Al$_4$Ir$_2$Mn(0001) surface (R$\bar{3}$m), film 13.4 angstroms in thickness by HSE06 (remark: doubtful: it includes the strain energy of another functional's geometry) → surface energy γ 1.82 J/m2
CuPd$_2$Sc, (100) surface slab, approximately 10 Å in thickness, {110}-oriented in the parent tetragonal frame, gold in place of the outermost copper by HSE06 → computed bandgap energy 0.00 eV
FO$_3$SeY (P2$_1$/c), H atom occupying an O lattice site (3-fold site), site fraction 1/12 by HISS (remark: doubtful: the result may have an error that comes from the set-up or the analysis) → maximum site-projected spin moment 0.197 μB
Cu2MnSiS4 (I-42m), neutral Cu-on-Si antisite, 32-atom cell, from the pure elements by BEEF-vdW (remark: doubtful: it includes the strain energy of another functional's geometry) → formation energy E$_f$ 1.70 eV
CoO$_6$SeSr (P312) by PBEsol → DOS near E$_F$ (about ±0.4 eV) 0.401 states/eV per atom, spin polarization ratio near the Fermi energy -71.86 %, maximum site-projected spin moment 0.664 μB
inverse perovskite Ba$_3$OPb (Pm$\bar{3}$m), As atom occupying a Pb lattice site, site fraction 1/7 by SevenNet-l3i5 (machine-learned potential) → substitution energy E$_{sub}$ -0.47 eV
wolframite-type MoNiO$_4$ (P2/c), Fe atom occupying a Ni lattice site, site fraction 1/4 by r2SCAN (remark: not the ground state) → substitution energy E$_{sub}$ -0.46 eV
Cd$_2$MgSTe$_2$ (P3m1) by r2SCAN → a-axis lattice constant 4.451 Å, c-axis lattice parameter 10.93 Å
BiF$_6$Rb$_3$ (R3), neutral F monovacancy (site 2 of 2), 30-atom supercell by r²SCAN+rVV10 → cell spin magnetic moment 1 μB, maximum site-projected spin moment 0.159 μB
CaSr$_5$Zn$_6$ (C2/m), Hf atom occupying a Sr lattice site (site 3 of 3), site fraction 1/15 by PBEsol (remark: doubtful) → substitution energy E$_{sub}$ 0.59 eV
NiSi$_2$YZn(100) surface (I$\bar{4}$m2), film 5.9 angstroms in thickness by LDA (remark: doubtful: it includes the strain energy of another functional's geometry) → surface energy γ 2.03 J/m2
FeIr$_2$(100) surface (C2/m), film 4.7 angstroms in thickness by r2SCAN (remark: not the ground state; doubtful) → surface energy γ 2.86 J/m2
SbYZr (I4/mmm), Pb atom occupying a Sb lattice site, site fraction 1/10 by HSE06 (remark: doubtful: it includes the strain energy of another functional's geometry) → substitution energy E$_{sub}$ 1.40 eV
SnSiGe2 (P3m1), Bi substituting for Sn (site 1 of 4), 1 in 12 by LDA (remark: doubtful) → cell spin magnetic moment 0.000 μB, maximum site-projected spin moment 0.000 μB
BaCaCuPt$_3$ (R3m) by r2SCAN → DOS near E$_F$ (about ±0.4 eV) 0.439 states/eV per atom, Hill shear modulus 39.64 GPa, isotropic Young's modulus in the Voigt–Reuss–Hill (VRH) scheme 106.2 GPa, energy relative to the composition-weighted average of Ca$_2$Pt$_3$Cu and Ba$_2$Pt$_3$Cu in their R$\bar{3}$m forms 43.32 meV atom⁻¹, Poisson's ratio from the Hill-averaged bulk and shear moduli 0.339, polycrystalline P-wave velocity 3.726 km/s
SSe$_2$Zn$_3$(010) surface (Cc), film 11.8 angstroms in thickness by HSE06 → ionization potential 6.40 eV
FGaS (R3m), atomically thin sheet, 3 layers thick by TASK → computed bandgap energy 0.00 eV
Ge$_3$SiTi$_2$ (C222), Al atom occupying a Si lattice site, site fraction 1/6 by PBEsol → DOS near E$_F$ (about ±0.4 eV) 0.410 states/eV per atom
NbNiAs, (100) film, about 9 Å thick, with Ge for the outermost As by HISS+SOC → computed bandgap energy 0.00 eV
TaRhCuNi3 (R3m) by PBEsol → atomic volume 12.0 Å^3/atom
As$_4$CaNi$_6$ (P$\bar{6}$m2), Zn atom occupying a Ni lattice site (11-fold site), site fraction 1/18 by HSE06 → substitution energy E$_{sub}$ 0.67 eV
ScZrP2 (R-3m), neutral N interstitial, 52-atom cell by optB88-vdW → DOS near E$_F$ (about ±0.4 eV) 0.339 states/eV per atom
Gd$_2$O$_4$Zn (C2/m), Li atom occupying a Zn lattice site, site fraction 1/4 by PBEsol → cell spin magnetic moment 55 μB, maximum site-projected spin moment 6.826 μB
B11 AuTi (P4/nmm), Ni atom occupying a Ti lattice site, site fraction 1/16 by PBEsol → substitution energy E$_{sub}$ 1.39 eV
S$_2$Sc$_5$ (C2/c) by PBEsol → heat of formation -1.10 eV per atom
MgY3Ir2RhZn2 (Amm2) by PBEsol → Debye temperature derived from elastic moduli 263.4 K
Pb$_4$SSnTe$_4$(010) surface (Cm), film 6.9 angstroms in thickness by PBEsol → ionization potential 4.41 eV
Ba$_5$Pd$_2$Sn (Fmmm), Sr atom occupying a Ba lattice site (site 3 of 3), site fraction 1/20 by MS1 (remark: doubtful: it includes the strain energy of another functional's geometry) → substitution energy E$_{sub}$ -0.09 eV
FeSi$_2$Ti$_2$ (C2/m) by AM05 (remark: doubtful: it includes the strain energy of another functional's geometry) → heat of formation -0.82 eV per atom
AgBSe$_2$, (110) surface slab, approximately 8 Å thick, indexed in the ordered unit cell, with Te on the outermost Se sites by r2SCAN → conduction band minimum below the vacuum level 3.79 eV
BiCa$_2$K$_2$Sb (P4mm), Ge atom occupying a Bi lattice site, site fraction 1/4 by r²SCAN+D3(BJ)-ATM → cell spin magnetic moment 1 μB, maximum site-projected spin moment 0.391 μB
Al$_2$CS(110) surface (I$\bar{4}$2d), film 10.6 angstroms in thickness by r²SCAN+D3(BJ) → computed bandgap energy 1.72 eV